First-principles data

r2SCAN+rVV10 run on a free-standing (-111) film of 6 cation layers cut from monoclinic (P21/c) ZrO2, bare, doped with 1 Sr for Zr and 1 O vacancy per 44 Å² cell, dopants in the outermost cation layer (remark: not checked against measurements) finished: average change in bond vectors upon doping, cation layer 1 counted from the surface near the dopants = 0.46 Å, average change in bond vectors upon doping, cation layer 2 counted from the surface near the dopants = 0.08 Å, average change in bond vectors upon doping, cation layer 3 counted from the surface near the dopants = 0.02 Å, average change in bond vectors upon doping, cation layer 4 counted from the surface near the dopants = 0.01 Å, average change in bond vectors upon doping, cation layer 5 counted from the surface near the dopants = 0.00 Å, average change in bond vectors upon doping, cation layer 6 counted from the surface near the dopants = 0.01 Å
DD-RSH-CAM run on 3C-GaP, point defect Bi_Ga (remark: spin-orbit coupling matters here, and is left out) finished: (2+/+) charge transition level above the VBM = 0.61 eV, (2+/+) charge transition level below the CBM = 1.70 eV, (+/0) charge transition level above the VBM = 1.10 eV, (+/0) charge transition level below the CBM = 1.21 eV
DD-PBE0 on HSE06 geometries run on hexagonal La2O3 (space group P-3m1), N on O's site next to interstitial H, charge +1, spin 1/2, on the O site with 6 La at a mean 2.73 Å, about C1 symmetry, nucleus: N with 1 H at 1.03 Å and 6 La at 2.78 to 2.92 Å, part of the defect and with the most spin (remark: this charge is never the stable one) finished: ¹⁴N isotropic hyperfine coupling constant = 18.5 MHz, dipolar hyperfine coupling T of ¹⁴N (A∥ = A_iso + 2T) = 37.6 MHz, C_Q(¹⁴N) = -5.50 MHz, Voronoi spin population of the atom = 0.789 electrons
RPBE run on diffusion of C through the fcc Au lattice (remark: the same calculation in r2SCAN missed its lab check) finished: diffusion activation energy Q, including any defect formation = 0.49 eV